formula & space group & theory & result \\
\hline
CsMgScTe$_{3}$ & #63 & r2SCAN+rVV10 & mean atoms-in-molecules (AIM) basin volume for Cs 39.3 Å³; mean atoms-in-molecules (AIM) basin volume for Mg 6.8 Å³; mean atoms-in-molecules (AIM) basin volume for Sc 12.3 Å³; mean atoms-in-molecules (AIM) basin volume for Te 50.4 Å³ \\
K$_{2}$SbCl$_{3}$F$_{2}$ & #19 & r2SCAN meta-GGA & mean atoms-in-molecules (AIM) basin volume for K 20.7 Å³; mean atoms-in-molecules (AIM) basin volume for Sb 19.4 Å³; mean atoms-in-molecules (AIM) basin volume for Cl 34.0 Å³; mean atoms-in-molecules (AIM) basin volume for F 15.9 Å³ \\
Sc$_{2}$Co$_{3}$Sn & #194 & r2SCAN meta-GGA & mean atoms-in-molecules (AIM) basin volume for Sc 11.4 Å³; mean atoms-in-molecules (AIM) basin volume for Co 16.4 Å³; mean atoms-in-molecules (AIM) basin volume for Sn 23.1 Å³ \\
SrPdGe$_{2}$Si & #107 & r2SCAN meta-GGA & mean atoms-in-molecules (AIM) basin volume for Sr 18.1 Å³; mean atoms-in-molecules (AIM) basin volume for Pd 21.8 Å³; mean atoms-in-molecules (AIM) basin volume for Ge 19.9 Å³; mean atoms-in-molecules (AIM) basin volume for Si 19.8 Å³ \\
Ca$_{4}$Cu$_{3}$Si & #25 & r2SCAN meta-GGA & mean atoms-in-molecules (AIM) basin volume for Ca 16.3 Å³; mean atoms-in-molecules (AIM) basin volume for Cu 30.8 Å³; mean atoms-in-molecules (AIM) basin volume for Si 34.1 Å³ \\
Dy$_{4}$B$_{6}$O$_{15}$ & #15 & r2SCAN meta-GGA & mean atoms-in-molecules (AIM) basin volume for Dy 13.1 Å³; mean atoms-in-molecules (AIM) basin volume for B 1.2 Å³; mean atoms-in-molecules (AIM) basin volume for O 11.8 Å³ \\
BaGe2P2 & P42mc & r2SCAN meta-GGA & mean atoms-in-molecules (AIM) basin volume for Ba 27.2 Å³; mean atoms-in-molecules (AIM) basin volume for Ge 20.1 Å³; mean atoms-in-molecules (AIM) basin volume for P 28.9 Å³ \\
K$_{3}$NaBe$_{2}$F$_{8}$ & #164 & r2SCAN meta-GGA & mean atoms-in-molecules (AIM) basin volume for K 18.7 Å³; mean atoms-in-molecules (AIM) basin volume for Na 7.4 Å³; mean atoms-in-molecules (AIM) basin volume for Be 1.3 Å³; mean atoms-in-molecules (AIM) basin volume for F 15.7 Å³ \\
Bi2MoSbO8 & Cmmm & r2SCAN+U & mean atoms-in-molecules (AIM) basin volume for Bi 17.1 Å³; mean atoms-in-molecules (AIM) basin volume for Mo 10.5 Å³; mean atoms-in-molecules (AIM) basin volume for Sb 9.8 Å³; mean atoms-in-molecules (AIM) basin volume for O 14.3 Å³ \\
Y$_{3}$AlSi$_{3}$ & #63 & r2SCAN meta-GGA & mean atoms-in-molecules (AIM) basin volume for Y 16.5 Å³; mean atoms-in-molecules (AIM) basin volume for Al 16.2 Å³; mean atoms-in-molecules (AIM) basin volume for Si 26.6 Å³ \\
ScNi & #221 & r2SCAN meta-GGA & mean atoms-in-molecules (AIM) basin volume for Sc 10.8 Å³; mean atoms-in-molecules (AIM) basin volume for Ni 20.3 Å³ \\
Sc4Ni2InSi4 & C2/m & r2SCAN meta-GGA & mean atoms-in-molecules (AIM) basin volume for Sc 11.2 Å³; mean atoms-in-molecules (AIM) basin volume for Ni 14.8 Å³; mean atoms-in-molecules (AIM) basin volume for In 24.9 Å³; mean atoms-in-molecules (AIM) basin volume for Si 20.5 Å³ \\
Y2TiPt3Si4 & P-4m2 & r2SCAN meta-GGA & mean atoms-in-molecules (AIM) basin volume for Y 15.1 Å³; mean atoms-in-molecules (AIM) basin volume for Ti 10.9 Å³; mean atoms-in-molecules (AIM) basin volume for Pt 25.5 Å³; mean atoms-in-molecules (AIM) basin volume for Si 14.2 Å³ \\
KNaGa2Cl8 & R-3 & r2SCAN+rVV10 & mean atoms-in-molecules (AIM) basin volume for K 23.6 Å³; mean atoms-in-molecules (AIM) basin volume for Na 9.3 Å³; mean atoms-in-molecules (AIM) basin volume for Ga 10.9 Å³; mean atoms-in-molecules (AIM) basin volume for Cl 32.3 Å³ \\
Sr$_{3}$Pd$_{20}$Ge$_{6}$ & #225 & r2SCAN meta-GGA & mean atoms-in-molecules (AIM) basin volume for Sr 16.5 Å³; mean atoms-in-molecules (AIM) basin volume for Pd 18.4 Å³; mean atoms-in-molecules (AIM) basin volume for Ge 12.5 Å³ \\
Cu3O2F2 & P21/c & r2SCAN+U & mean atoms-in-molecules (AIM) basin volume for Cu 10.1 Å³; mean atoms-in-molecules (AIM) basin volume for O 11.7 Å³; mean atoms-in-molecules (AIM) basin volume for F 13.1 Å³ \\
W2RhPt2 & C2/m & r2SCAN meta-GGA & mean atoms-in-molecules (AIM) basin volume for W 13.9 Å³; mean atoms-in-molecules (AIM) basin volume for Rh 14.6 Å³; mean atoms-in-molecules (AIM) basin volume for Pt 16.4 Å³ \\
aluminium iodide & #14 & r2SCAN+rVV10 & mean atoms-in-molecules (AIM) basin volume for Al 7.1 Å³; mean atoms-in-molecules (AIM) basin volume for I 52.2 Å³ \\
Ba$_{2}$Sr$_{6}$MnTi$_{7}$O$_{22}$ & #35 & r2SCAN+U & mean atoms-in-molecules (AIM) basin volume for Ba 20.9 Å³; mean atoms-in-molecules (AIM) basin volume for Sr 16.0 Å³; mean atoms-in-molecules (AIM) basin volume for Mn 13.6 Å³; mean atoms-in-molecules (AIM) basin volume for Ti 8.0 Å³; mean atoms-in-molecules (AIM) basin volume for O 12.8 Å³ \\
hollandite titania & #87 & r2SCAN meta-GGA & mean atoms-in-molecules (AIM) basin volume for Ti 6.9 Å³; mean atoms-in-molecules (AIM) basin volume for O 14.0 Å³ \\
Rb$_{3}$NpPu$_{3}$Te$_{8}$ & #166 & r2SCAN+rVV10 & mean atoms-in-molecules (AIM) basin volume for Rb 30.4 Å³; mean atoms-in-molecules (AIM) basin volume for Np 22.5 Å³; mean atoms-in-molecules (AIM) basin volume for Pu 23.5 Å³; mean atoms-in-molecules (AIM) basin volume for Te 50.1 Å³ \\
SrCaAg2 & P4/mmm & r2SCAN meta-GGA & mean atoms-in-molecules (AIM) basin volume for Sr 20.4 Å³; mean atoms-in-molecules (AIM) basin volume for Ca 16.0 Å³; mean atoms-in-molecules (AIM) basin volume for Ag 36.4 Å³ \\
Sb$_{2}$O$_{3}$(TeO$_{3}$)$_{2}$ & #14 & r2SCAN meta-GGA & mean atoms-in-molecules (AIM) basin volume for Sb 8.7 Å³; mean atoms-in-molecules (AIM) basin volume for Te 18.3 Å³; mean atoms-in-molecules (AIM) basin volume for O 14.2 Å³ \\
Y$_{3}$Mg$_{3}$PdCuAu & #174 & r2SCAN meta-GGA & mean atoms-in-molecules (AIM) basin volume for Y 17.5 Å³; mean atoms-in-molecules (AIM) basin volume for Mg 8.7 Å³; mean atoms-in-molecules (AIM) basin volume for Pd 38.2 Å³; mean atoms-in-molecules (AIM) basin volume for Cu 39.8 Å³; mean atoms-in-molecules (AIM) basin volume for Au 40.1 Å³ \\
orthorhombic Y2Mo3O12 & Pbcn & r2SCAN meta-GGA & mean atoms-in-molecules (AIM) basin volume for Y 12.8 Å³; mean atoms-in-molecules (AIM) basin volume for Mo 11.5 Å³; mean atoms-in-molecules (AIM) basin volume for O 19.7 Å³ \\
SrLaAgTe2Se & Cmcm & r2SCAN+rVV10 & mean atoms-in-molecules (AIM) basin volume for Ag 22.2 Å³; mean atoms-in-molecules (AIM) basin volume for Sr 20.7 Å³; mean atoms-in-molecules (AIM) basin volume for La 22.3 Å³; mean atoms-in-molecules (AIM) basin volume for Te 42.5 Å³; mean atoms-in-molecules (AIM) basin volume for Se 32.1 Å³ \\
LiYGa$_{4}$ & #187 & r2SCAN meta-GGA & mean atoms-in-molecules (AIM) basin volume for Li 3.7 Å³; mean atoms-in-molecules (AIM) basin volume for Y 16.2 Å³; mean atoms-in-molecules (AIM) basin volume for Ga 22.6 Å³ \\
NaBa$_{2}$Ni$_{3}$O$_{6}$ & #12 & r2SCAN+U & mean atoms-in-molecules (AIM) basin volume for Na 7.6 Å³; mean atoms-in-molecules (AIM) basin volume for Ba 23.3 Å³; mean atoms-in-molecules (AIM) basin volume for Ni 11.1 Å³; mean atoms-in-molecules (AIM) basin volume for O 13.3 Å³ \\
Cr$_{4}$RuRh & #216 & r2SCAN meta-GGA & mean atoms-in-molecules (AIM) basin volume for Cr 10.0 Å³; mean atoms-in-molecules (AIM) basin volume for Ru 16.5 Å³; mean atoms-in-molecules (AIM) basin volume for Rh 16.4 Å³ \\
Ba$_{2}$Pd$_{4}$AgGe$_{3}$ & #115 & r2SCAN meta-GGA & mean atoms-in-molecules (AIM) basin volume for Ba 24.5 Å³; mean atoms-in-molecules (AIM) basin volume for Pd 21.6 Å³; mean atoms-in-molecules (AIM) basin volume for Ag 19.9 Å³; mean atoms-in-molecules (AIM) basin volume for Ge 19.6 Å³ \\
Pd$_{6}$AlSn$_{2}$ & #189 & r2SCAN meta-GGA & mean atoms-in-molecules (AIM) basin volume for Pd 18.0 Å³; mean atoms-in-molecules (AIM) basin volume for Al 5.6 Å³; mean atoms-in-molecules (AIM) basin volume for Sn 16.4 Å³ \\
C$_{14}$H$_{30}$CoN$_{2}$O$_{16}$ & #2 & r2SCAN+U+rVV10 & mean atoms-in-molecules (AIM) basin volume for N 10.1 Å³; mean atoms-in-molecules (AIM) basin volume for H 3.1 Å³; mean atoms-in-molecules (AIM) basin volume for Co 9.5 Å³; mean atoms-in-molecules (AIM) basin volume for C 7.8 Å³; mean atoms-in-molecules (AIM) basin volume for O 16.5 Å³ \\